## orthorhombic TaNiCo2Cu2 (No. 44)
MACE-MPA-0 (machine-learned potential) results
transverse speed of sound in a polycrystal: 2.658 km/s
elastic Debye temperature: 385.0 K

## rhombohedral RuAg4 (No. 166)
GGA-PBEsol results
transverse speed of sound in a polycrystal: 2.121 km/s
elastic Debye temperature: 282.6 K

## Rb4H3I (Pm-3m)
LDA results
transverse speed of sound in a polycrystal: 1.650 km/s
elastic Debye temperature: 168.3 K

## triclinic Fr2Ag3Au3S4 (No. 2)
GGA-PBEsol results
transverse speed of sound in a polycrystal: 0.985 km/s
elastic Debye temperature: 104.8 K

## monoclinic Li2PbGeSe3S (No. 8)
PET-OMat-S (machine-learned potential) results
transverse speed of sound in a polycrystal: 1.849 km/s
elastic Debye temperature: 210.6 K

## Hf2ZrTi3Nb3Ga3 (Cmm2)
PET-OMAD-S (machine-learned potential) results
transverse speed of sound in a polycrystal: 1.728 km/s
elastic Debye temperature: 224.5 K

## orthorhombic Ba2MnCo3Sb4 (No. 21)
PET-OMat-S (machine-learned potential) results
transverse speed of sound in a polycrystal: 1.898 km/s
elastic Debye temperature: 219.1 K

## tetragonal K2TlInCl8 (No. 82)
PET-MAD-S 1.6 (machine-learned potential) results
transverse speed of sound in a polycrystal: 1.333 km/s
elastic Debye temperature: 142.3 K